kesterite Ag2ZnGeS4 [I-4], temperature: 300
functional: HSE06
lattice thermal conductivity in its best direction at 300 K by the Boltzmann equation in HSE06: 1.14 W/(m K)
mean lattice thermal conductivity with one isotope of each element at 300 K by the Boltzmann equation in HSE06: 1.11 W/(m K)
share of the heat-carrying phonons' scattering that is by four-phonon collisions at 300 K by the Boltzmann equation in HSE06: 28.9 %
free path beyond which half of the heat is carried at 300 K by the Boltzmann equation in HSE06: 32.5 nm
lattice thermal conductivity along a at 300 K by the Boltzmann equation in HSE06: 1.14 W/(m K)
lattice thermal conductivity along b at 300 K by the Boltzmann equation in HSE06: 1.14 W/(m K)

GaBa$_3$N$_3$ [P6$_3$/m]
functional: HSE06
lattice thermal conductivity in its best direction at 300 K by the Boltzmann equation in HSE06: 3.18 W/(m K)